Crystal; System; Functional; Remark; Result
amorphous SiO2 with 4.1 OH per nm²; "reaction O-H* + HfCl4 → O-HfCl3* + HCl at a full inhibitor layer of benzotriazole (bound by benzotriazole + OH* → C6H4N3* + H2O; 2.1 per nm²), less one molecule per cell,, 1.45 nm² cell, gas at 10 Pa"; transition-state theory on ωB97M-V//r2SCAN+rVV10; "not checked against measurements; one patch of a glass that a learned potential made; the reference layer relaxed to a lower form; the slab has a lower form; with estimated vibrations"; "log10 of the net rate per site in s⁻¹, ignoring competing reactions (150 °C) -2.0; log10 of the net rate per site in s⁻¹, ignoring competing reactions (250 °C) 0.9; log10 of the net rate per site in s⁻¹, ignoring competing reactions (350 °C) 2.2"
amorphous HfO2 with 6.7 OH per nm²; "reaction C6H15OSi* + H* → C6H16OSi at a full inhibitor layer of butyl(dimethylamino)dimethylsilane (bound by SiMe2(nBu)(NMe2) + H* → SiC6H15* + C2H7N; 2.5 per nm²), 1.19 nm² cell"; transition-state theory on rev-vdW-DF2//r2SCAN+rVV10; "r2SCAN+rVV10 missed its lab check on layers' densities and losses; crowded by its periodic images; one patch of a glass that a learned potential made; other bonds change too; the loss may only thin the layer"; "log10 of the net rate per site in s⁻¹, ignoring competing reactions (150 °C) 5.1; log10 of the net rate per site in s⁻¹, ignoring competing reactions (250 °C) 8.1; log10 of the net rate per site in s⁻¹, ignoring competing reactions (350 °C) 10.1; log10 of the net rate per site in s⁻¹, ignoring competing reactions (450 °C) 11.0"
a-Si3N4 slab terminated by NH2 (4.3 nm⁻²) and NH (4.3 nm⁻²); "reaction N-H* + MoO2Cl2 → N-MoO2Cl* + HCl at a full inhibitor layer of 1,2,4-triazole (bound by triazole + NH2* → C2H2N3* + NH3; 3.4 per nm²), surface cell area 1.16 nm², p = 10 Pa"; transition-state theory on r2SCAN+rVV10; "not checked against measurements; its edge-sharing tetrahedra may be unusually reactive; one patch of a glass that a learned potential made; other bonds change too; the slab has a lower form; with estimated vibrations"; "log10 of the net rate per site in s⁻¹, ignoring competing reactions (250 °C) -4.8; log10 of the net rate per site in s⁻¹, ignoring competing reactions (400 °C) -3.9; log10 of the net rate per site in s⁻¹, ignoring competing reactions (550 °C) -3.2"
pristine Ru(0001); "reaction [CH3S]* + HfCp(NMe2)3 → NMe2* + [CH3S]Hf(C5H5)(NMe2)2 (HfCp(NMe2)3 = (cyclopentadienyl)tris(dimethylamido)hafnium) at a full inhibitor layer of methanethiol (bound by MeSH → CH3S* + ½ H2; 6.3 per nm²), less one molecule per cell,, surface cell area 1.57 nm², p = 10 Pa"; transition-state theory on optB88-vdW//r2SCAN+rVV10; "not checked against measurements; an unconfirmed saddle; the separated products may be too high; with estimated vibrations"; "log10 of the net rate per site in s⁻¹, ignoring competing reactions (150 °C) -25.2; log10 of the net rate per site in s⁻¹, ignoring competing reactions (250 °C) -21.7; log10 of the net rate per site in s⁻¹, ignoring competing reactions (350 °C) -19.3"
clean (100)-oriented TiN surface; "reaction RuO4 → RuO3* + O* at a full inhibitor layer of trichloro(propyl)silane (bound by Si(nPr)Cl3 → SiC3H7Cl2* + Cl*; 1.7 per nm²), surface cell area 1.78 nm², p = 10 Pa"; transition-state theory on r2SCAN+rVV10; "not checked against measurements; its electronic state is in doubt; the product can fall back, so it assumes a further step that takes 1 s; with estimated vibrations"; "log10 of the net rate per site in s⁻¹, ignoring competing reactions (150 °C) -15.5; log10 of the net rate per site in s⁻¹, ignoring competing reactions (250 °C) -12.3; log10 of the net rate per site in s⁻¹, ignoring competing reactions (350 °C) -10.2"
bare W(110); "reaction HfCp(NMe2)3 → C11H22HfN3* + H* (by C-H scission; HfCp(NMe2)3 = (cyclopentadienyl)tris(dimethylamido)hafnium) at a full inhibitor layer of HCOOH (bound by HCOOH → CHO2* + ½ H2; 7.4 per nm²), 1.48 nm² cell, gas at 10 Pa"; transition-state theory on r2SCAN+rVV10; "not checked against measurements; assumes that the H is carried off; the inhibitors move aside, over an unknown barrier; with estimated vibrations"; "log10 of the net rate per site in s⁻¹, ignoring competing reactions (150 °C) -10.0; log10 of the net rate per site in s⁻¹, ignoring competing reactions (250 °C) -9.4; log10 of the net rate per site in s⁻¹, ignoring competing reactions (350 °C) -9.0"